* V4InGa in C2/m: optB88-vdW formation enthalpy -0.02 eV atom⁻¹
* NbMo2Ir in Ama2: vdW-DF-cx (remark: doubtful: it includes the strain energy of another functional's geometry) formation enthalpy -0.21 eV atom⁻¹
* RuIr3Ga4 in Im-3m: r2SCAN meta-GGA formation enthalpy -0.48 eV atom⁻¹
* Pb4Te2Br3Cl in Cm: MS-B86bl (remark: doubtful: it includes the strain energy of another functional's geometry) formation enthalpy -0.66 eV atom⁻¹
* GaAlS2 in Pnma: r2SCAN meta-GGA formation enthalpy -0.90 eV atom⁻¹
* NaCaCdAs in F-43m: r2SCAN meta-GGA formation enthalpy -0.58 eV atom⁻¹
* Ti8Mo2NiPd in I4/mmm: DFT (PBEsol) formation enthalpy -0.20 eV atom⁻¹
* ThTl2F6 in P-62m: SCAN+rVV10 formation enthalpy -3.36 eV atom⁻¹
* Zr2ZnGa in P4/mmm: DFT (PBEsol) formation enthalpy -0.43 eV atom⁻¹
* HfZrTiMnAl3 in P3m1: HSE06 hybrid DFT (remark: doubtful: it includes the strain energy of another functional's geometry) formation enthalpy -0.35 eV atom⁻¹
* CuZn2Ga in Pmm2: PET-OMAD-S (machine-learned potential) formation enthalpy -0.03 eV atom⁻¹
* MoFeCoPb in F-43m: RPA@PBEsol (remark: doubtful: it includes the strain energy of another functional's geometry) formation enthalpy 0.46 eV atom⁻¹
* AlGa3Sb4 in P-43m: PET-OMat-S (machine-learned potential) formation enthalpy -0.14 eV atom⁻¹
* NbWMo4 in P3m1: HSE06 hybrid DFT formation enthalpy -0.06 eV atom⁻¹
* IrPdAl4 in C2/m: DFT-LDA (remark: doubtful: it includes the strain energy of another functional's geometry) formation enthalpy -0.66 eV atom⁻¹
* Ag2FeBr4 in Cmmm: LAK (remark: doubtful: it includes the strain energy of another functional's geometry) formation enthalpy -0.76 eV atom⁻¹
* AgGeSb in F-43m: PET-OMAD-S (machine-learned potential) formation enthalpy 0.19 eV atom⁻¹
* Zn4SSe2Te in Cm: SevenNet-0 (machine-learned potential) formation enthalpy -0.66 eV atom⁻¹
* RuCoNi2Si8 in P4/mmm: mBEEF formation enthalpy -0.33 eV atom⁻¹
* BaAg3Pb in I4mm: DFT (PBEsol) formation enthalpy -0.17 eV atom⁻¹
* Ni4LiSb in C2/m: r2SCAN+rVV10 formation enthalpy -0.10 eV atom⁻¹
* Ba2Sr2Ag in P4/mmm: PET-OMat-S (machine-learned potential) formation enthalpy -0.10 eV atom⁻¹
* Mg2ZrRh4In in P4/mmm: LAK formation enthalpy -0.75 eV atom⁻¹
* TiSiO4 in I-4: r2SCAN meta-GGA formation enthalpy -3.03 eV atom⁻¹
* Ta2ZrC2Si in I4mm: r2SCAN meta-GGA formation enthalpy -0.43 eV atom⁻¹
* CaAgIn5 in P4/mmm: optPBE-vdW formation enthalpy -0.19 eV atom⁻¹
* LiBa2CuAs2 in P-6m2: PET-MAD-S 1.6+D3(BJ) (machine-learned potential) formation enthalpy -1.05 eV atom⁻¹
* SrAu4P2 in R-3m: DFT (PBEsol) formation enthalpy -0.30 eV atom⁻¹
* HfNi2Si2 in I4/mmm: RPA@r2SCAN formation enthalpy -0.66 eV atom⁻¹
* Cu3In4 in Cmmm: TPSS (remark: doubtful: it includes the strain energy of another functional's geometry) formation enthalpy 0.10 eV atom⁻¹
* Ga3In2Bi5 in I-4m2: r2SCAN meta-GGA formation enthalpy -0.03 eV atom⁻¹
* Ta8CoSi3 in P422: MACE-MPA-0 (machine-learned potential) formation enthalpy -0.51 eV atom⁻¹